First-principles data

At the r²SCAN level, Sr2La4Mg2RuO12 (#129) shows a La 5d electron count per atom (filled states) of 1.2, an occupied La 5d band center relative to the Fermi level of -3.07 eV, a La 4f electron count per atom (filled states) of 0.2, an occupied La 4f band center relative to the Fermi level of -2.29 eV, a Ru 4d electron count per atom (filled states) of 5.9 and an occupied Ru 4d band center relative to the Fermi level of -4.00 eV.

At the r²SCAN level, Sr2CoH5 (I4mm) shows an n-type DOS effective mass of 3.6 mₑ, an effective density of states in the conduction band at 300 K of 1.7e+20 cm^-3, an energy separation between the two lowest conduction bands of 1.52 eV, an effective mass (holes) of 1.9 mₑ, a density of states effective mass of holes of 4.0 mₑ and a valence-band effective DOS at 300 K of 2e+20 cm^-3.

According to r2SCAN+U, CoPt3O6 (#65) has a magnetic moment of 0.00 μ_B/atom.

According to r²SCAN, MgV4Ir5 (P4/mmm) has an imaginary dielectric function ε2 (interband only) at 3 eV of 26 and an imaginary dielectric function ε2 (interband only) at 5 eV of 11.

At the r²SCAN level, ScNiGe2 (#166) shows a volume of 16.1 Å3/atom.

According to r2SCAN+U, PuZrF6 (R-3m) has a Vzz(Zr) of 0.88 ×10²¹ V/m², a Zr-site field-gradient asymmetry parameter of 0.00, a magnitude of the Zr quadrupole coupling constant of 3.76 MHz, a highest pure quadrupole resonance frequency of zirconium of 1.13 MHz, a Vzz(F) of 4.01 ×10²¹ V/m² and a F-site field-gradient asymmetry parameter of 0.03.

According to r²SCAN, Mg5ZnGa4 (#123) has a L* value of 90, a CIE a* of 14, a b* coordinate in CIELAB colour space of 7 and a C*ab of 16.

According to r²SCAN, La4Pd12Ag (#229) has a σ_abs/V for a small spherical nanoparticle in water at λ = 400–700 nm of 11 μm²/μm³ and a σ_abs/V for a small spherical nanoparticle in water at λ = 700–1350 nm of 4.6 μm²/μm³.

According to HSE06, MgV4O10 (#2) has a largest unsigned sphere-projected magnetic moment among vanadium sites of 0.69 μB.

At the r²SCAN level, La2Cu15Zn2 (#166) shows a real part of the relative permittivity at 633 nm of -12 and an imaginary part of the dielectric constant at a wavelength of 633 nm of 12.

According to r2SCAN+rVV10, BaMgSiSe4 (#11) has an electron effective mass of 0.55 mₑ.

According to r2SCAN+U, Mn2Fe3W(PO4)6 (#146) has an E above hull of 15 meV atom⁻¹ and a volumetric mass density of 3.81 g/cc.